| formula | method | remark | log10 of the forward rate constant in s⁻¹ (200 °C) | log10 of the forward rate constant in s⁻¹ (300 °C) | log10 of the forward rate constant in s⁻¹ (400 °C) | log10 of the backward rate constant in s⁻¹ (300 °C, per site at unit coverages) |
|---|---|---|---|---|---|---|
| the reaction Ta(NH)F3* → TaNF3* + H* on N-terminated ε-TaN(10-11) | harmonic transition-state theory on rev-vdW-DF2 | this method missed its lab check on barriers | 5.6 | 6.9 | 7.9 | -0.9 |